DFT results

silicon substituted for carbon near the interface of SiO₂ with the (112̄0) face of 4H-SiC, 2.0 Å inside the 4H-SiC as measured from interface 2, site with 4 bonds to Si by HSE06 (remark: one site in one model; one charge is only metastable; this method missed its lab check) → vertical transition level for charge -1 to 0 above the VBM of 4H-SiC 2.63 eV, Franck-Condon relaxation energy in charge state 0 after the vertical transition from -1 0.66 eV, configuration coordinate displacement ΔQ for the 0/-1 transition 1.9 amu^½ Å
an O vacancy near the interface of Al2O3 on 4H-SiC(0001), 5.3 Å into the amorphous Al2O3 from interface 2, the C face, (000-1), of 4H-SiC against Al2O3, at a site bonded to 3 Al by HSE06 (remark: one site in one model; a metastable level; a lower structure may be missing; this method missed its lab check; includes rebonding) → vertical transition level for charge +1 to +2 above the VBM of 4H-SiC 0.05 eV, Franck-Condon relaxation energy in charge state +2 after the vertical transition from +1 2.62 eV, configuration coordinate displacement ΔQ for the +2/+1 transition 10.2 amu^½ Å